Compound & Symmetry & Case & Method & Calculated minimum direct energy gap [eV] \\
\hline
SnTiO$_3$ & P2$_1$/m & (0 1 0)-oriented surface, 7.5 Å film & PBEsol & 2.610 \\
Sb$_6$S$_4$Se$_2$Te$_3$ & Cm & 2D slab, 2 layers & r2SCAN+rVV10 & 0.527 \\
CaB2C2 & I4/mcm & (100) surface, 10.7 Å film & revTPSS & 1.635 \\
BaScAuS$_3$ & P2$_1$/m & (0 1 0)-oriented surface, 7.8 Å film & HSE06 & 2.915 \\
In3GaAlSb5 & Imm2 & - & HSE06 & 0.613 \\
ordered CdSe$_{0.5}$Te$_{0.5}$ & P4/nmm & (1 0 0)-oriented surface, 4.2 Å film & PBEsol & 0.512 \\
Ag$_2$SiAs$_2$ & I$\bar{4}$2d & - & r2SCAN+D3(BJ)-ATM & 0.425 \\
AgCuAl$_2$Se$_4$ & I$\bar{4}$2m & (1 0 0)-oriented surface, 8.4 Å film & HISS+SOC & 1.885 \\
Sn$_2$TeSe$_6$ & C2/m & 2D slab, 2 layers & HSE06+D3 & 1.608 \\
CuZnGaSe$_3$ & Cm & (0 1 0)-oriented surface, 4.0 Å film & LDA & 1.764 \\
Cd$_3$ZnS$_3$Se & Cm & (0 1 0)-oriented surface, 6.1 Å film & HSE06 & 2.996 \\
ordered Sn$_{0.5}$Ge$_{0.5}$Se & P2$_1$/m & 2D slab, 1 layer & rVV10 & 1.148 \\
LiBaP & P$\bar{6}$m2 & (11$\bar{2}$0)-oriented surface, 17.5 Å film & PBEsol & 0.573 \\
Ce$_2$N$_2$Se & P$\bar{3}$m1 & (11$\bar{2}$0)-oriented surface, 7.8 Å film & HSE12 & 2.562 \\
Pb3S2I2 & - & (110) film, about 12 Å thick (on the ordered crystal's own axes) & HSEsol & 2.276 \\
Li$_2$HOCl & P4mm & 2D slab, 2 layers & r2SCAN+rVV10 & 0.731 \\